DFT results

Within HSE, the (001) face of Nb2W2Mo3 (space group #12) (21.1 Å slab) is found to have a work function of 3.79 eV.